DFT results

According to r2SCAN, tetragonal BaSrNbMoO6 in P4/nmm, No. 129 has a total magnetic moment per atom of 0.00 Bohr magnetons per atom.

At the HSE06 level, monoclinic Na2MgSe2 in C2/m, No. 12 shows a total magnetic moment per atom of 0.00 Bohr magnetons per atom.

According to r2SCAN, rhombohedral Li3Rh3O8 in R-3m, No. 166 (remark: the magnetic order is undecided) has a total magnetic moment per atom of 0.00 Bohr magnetons per atom.

According to PBE, antiperovskite Nd3TlN (remark: 4f moments left out) has a total magnetic moment per atom of 0.00 Bohr magnetons per atom.

At the r2SCAN+rVV10 level, orthorhombic Cs2RbIrCl6 in Cmmm, No. 65 shows a total magnetic moment per atom of 0.00 Bohr magnetons per atom.

At the r2SCAN level, monoclinic Li3BiF6 in P21/m, No. 11 shows a total magnetic moment per atom of 0.00 Bohr magnetons per atom.

According to r2SCAN, orthorhombic Tl2Cd2Te3 in Pnnm, No. 58 has a total magnetic moment per atom of 0.00 Bohr magnetons per atom.

At the HSE06 level, trigonal KGa(SO4)2 in P-3, No. 147 shows a total magnetic moment per atom of 0.00 Bohr magnetons per atom.

According to rev-vdW-DF2, defect chalcopyrite ZnGa2Se4 in I-4 has a total magnetic moment per atom of 0.00 Bohr magnetons per atom.

According to r2SCAN, hexagonal RbBaAs in P63/mmc, No. 194 has a total magnetic moment per atom of 0.00 Bohr magnetons per atom.

At the HSE06 level, hexagonal BaW2O7 in P-6m2, No. 187 shows a total magnetic moment per atom of 0.00 Bohr magnetons per atom.

According to r2SCAN, cristobalite-type BAsO4 has a total magnetic moment per atom of 0.00 Bohr magnetons per atom.

According to PBE, monoclinic Rb2PdTeO5 in P21/m, No. 11 has a total magnetic moment per atom of 0.00 Bohr magnetons per atom.

At the r2SCAN+rVV10 level, orthorhombic Na2NiF4 in Cmmm, No. 65 (remark: the magnetic order is undecided) shows a total magnetic moment per atom of 0.29 Bohr magnetons per atom.

According to r2SCAN+rVV10, orthorhombic K2PdI2Br4 in Imm2, No. 44 has a total magnetic moment per atom of 0.00 Bohr magnetons per atom.

At the r2SCAN+rVV10 level, orthorhombic TlPb2SbO4 in Pmm2, No. 25 shows a total magnetic moment per atom of 0.00 Bohr magnetons per atom.

According to r2SCAN+rVV10, Mn4CuBi4 in P-3m1 has a total magnetic moment per atom of 1.80 Bohr magnetons per atom.

According to r2SCAN, hexagonal Mo3S4 in P63/m, No. 176 has a total magnetic moment per atom of 0.15 Bohr magnetons per atom.

According to r2SCAN+rVV10, trigonal Ta5C4 in P-3m1, No. 164 has a total magnetic moment per atom of 0.00 Bohr magnetons per atom.

At the r2SCAN+U level, orthorhombic Cs3NiO4 in Pnma, No. 62 shows a total magnetic moment per atom of 0.00 Bohr magnetons per atom.

At the r2SCAN level, tetragonal TlBa3InO5Cl2 in I4mm, No. 107 shows a total magnetic moment per atom of 0.00 Bohr magnetons per atom.

At the PBE+U level, monoclinic CuCr2O4 in P21/c, No. 14 shows a total magnetic moment per atom of 0.71 Bohr magnetons per atom. In experiments on CuCr2O4 (spinel), the saturation moment per atom is 0.0729 μB.

At the PBE level, Sc3Hf3FeGa2 in P-62m shows a total magnetic moment per atom of 0.00 Bohr magnetons per atom.

At the PBE level, hexagonal Gd6CoTe2 in P-62m, No. 189 shows a total magnetic moment per atom of 5.03 Bohr magnetons per atom.